DFT results

Q: What does r2SCAN, from the Fermi surface give for MgAlB4 (Immm)?
A: The mean plasma frequency is 6.97 eV.